First-principles data

C5H12Cl2N4OZn in P-1 was studied in HSE06+D3(BJ) (remark: doubtful), where its hole effective mass (harmonic mean over directions) equals 5.150 m₀.
Within hybrid DFT (HSE06), MoSr2O5 in I4mm (remark: doubtful) is found to have a hole effective mass (harmonic mean over directions) of 3.822 m₀.